Computed values

| Compound | Space group | Case | Method | Remark | Result |
|---|---|---|---|---|---|
| triclinic Sr3Zn3Ga | P-1 | Cu substituting for Zn (next to 2 Zn), substitution level 1/12 | r²SCAN | - | length of lattice vector a 4.662 Å; lattice constant b 6.079 Å; unit-cell parameter c 14.96 Å; doped-site bond distance d_avg, averaged over the 2 nearest neighbours 2.546 Å; ΔV_atom/V_atom -0.704 % |
| tetragonal HfCoIn5 | P4/mmm | neutral In vacancy defect (12-fold site), simulation box of 28 atoms | N12 | - | N(E) within ~0.4 eV of EF 0.479 states/eV per atom |
| monoclinic MnRu7Si4 | Cm | middle pair | GGA-PBEsol | - | N(E) within ~0.4 eV of EF 0.771 states/eV per atom; spin polarization P close to the Fermi level 0.80 %; net spin magnetisation per cell 4.888 μB; largest atomic spin magnetic moment 2.517 μB; pair interaction energy E_int (negative values indicate attraction) -0.074 eV |
| tetragonal IrPdNi2Si2 | P4mm | neutral antisite Ni on the Pd sublattice, simulation box of 24 atoms | PBEsol+DMFT | - | largest screened d-shell local moment in the paramagnetic phase 0.051 μB; instantaneous d-shell moment (maximum over sites) 0.969 μB |
| trigonal CdZn5Se4TeS | P3 | - | GGA-PBEsol | - | cell volume per atom 23.6 A^3/atom |
| rutile vanadium(IV) oxide | - | - | PBEsol+DMFT | - | largest screened d-shell local moment in the paramagnetic phase 0.648 μB; instantaneous d-shell moment (maximum over sites) 1.572 μB; quasiparticle mass renormalisation 2.034 |
| monoclinic La3Pt2Cu4 | C2/m | (110) facet, 7.9 Å thick film | r²SCAN | - | WF 3.15 eV |
| hexagonal ordered HfAs0.5P0.5 | P63/mmc | - | HSE | - | calculated band gap Eg 0.00 eV |
| Ga4BP4Sb | - | (11-20) film, thickness: approx. 8 Å, indexing: ordered cell, substitution: As for outermost P | HSE | - | calculated band gap Eg 0.97 eV |
| rhombohedral RhMn3Te8 | R-3m | - | PBEsol+SOC | - | N(E) within ~0.4 eV of EF 0.532 states/eV per atom; largest atomic spin magnetic moment 3.153 μB; maximum absolute site-resolved orbital moment m_orb 0.069 μB |
| monoclinic Hf4ZrS5Se5 | Cm | sheet, number of layers: 1 | r²SCAN+D3(BJ) | doubtful | electron affinity χ 4.99 eV |
| rhombohedral Mg2Pt3Ga2 | R-3m | neutral C interstitial, 28-atom cell, chemical potentials of the pure elements | r²SCAN | - | formation enthalpy 3.61 eV |